Simulation summary

## Cl-substituted H/4H-SiC(000-1) (one H atop each outermost C, 1.0 H per nm² replaced), surface unit cell of 0.98 nm²
r²SCAN+rVV10 results
remark: from a provisional projection; on the hexagonally stacked one of this polytype's two terraces
mean ICOHP for Cl-C pairs where the added Cl binds to 1 C: -6.92 eV
⟨ICOBI⟩(Cl–C), added Cl, CN_C = 1: 0.91